Simulation summary

LDA on r2SCAN+rVV10 geometries gives a ferroelectric Pca2_1 Hf₀.₅Zr₀.₅O₂(111) film sandwiched between Ru(0001) electrodes under short-circuit conditions (6 cation planes thick, ordered alloy, hcp Ru strained to fit the film, abrupt single-domain model, polarization counted from cubic fluorite, with Sc in place of all the outermost cations and 1/2 O removed for each outermost cation at its top interface, polarized away from the top interface) (remark: not checked against measurements) an Ez in the film (+z along the out-of-plane polarization) of -1.3 MV/cm.

rev-vdW-DF2//r2SCAN+rVV10 predicts that the reaction O-SnI3* + H2O → O-SnI2(OH)* + HI (co-reactant's ligand exchange; following O-H* + SnI4 → O-SnI3* + HI; the grafted Sn is bonded to one O and one OH of the surface) on hydroxylated bixbyite In2O3(111), with 3.4 bridging OH per nm² (1.78 nm² cell) (remark: r2SCAN+rVV10 missed its lab check on barriers; a higher saddle may lie on the way; a lower path may exist; the barrier may be largely the molecule's release from another site) has an activation energy from the adsorbed state of 1.49 eV, a saddle-point energy relative to the separated reactants of 0.56 eV, an energy barrier of the reverse surface reaction, from adsorbed products of 0.21 eV and an overall activation energy, largest rise from any state to a later one, with desorption included of 1.68 eV.